Computed values

FeHfInIr in F-43m, biaxial ε_∥ = +1.2%, (110) plane | PET-MAD-S 1.6 (machine-learned potential) | lowest zone-center optical phonon frequency (negative if imaginary): 154.3 1/cm
CuGaMg4 in I422, biaxial ε_∥ = +3%, (100) plane | PET-MAD-S 1.6 (machine-learned potential) | lowest zone-center optical phonon frequency (negative if imaginary): 103.4 1/cm
AlBInP3 in P3m1, lattice fixed to that of InAlBAs3 | DFT-LDA | lowest zone-center optical phonon frequency (negative if imaginary): 74.10 1/cm
CdO6Pb2Zn3 in C2 | SevenNet-l3i5 (machine-learned potential) | lowest zone-center optical phonon frequency (negative if imaginary): -163.0 1/cm